DFT results

Crystal; Symmetry; System; Functional; Distance from the Ge atom to its nearest neighbour, Te (charge +4) [Å]; Displacement of the Ge atom from the lattice site (charge +4) [Å]; Distance from the Ge atom to its nearest neighbour, Bi (charge -2) [Å]; Displacement of the Ge atom from the lattice site (charge -2) [Å]
rhombohedral dibismuth tritelluride; R-3m; Ge_Te, 6c site, 3 Bi and 2 Te neighbors at an average distance of 3.36 Å; hybrid DFT (HSE06); 2.69; 2.14; 2.87; 0.26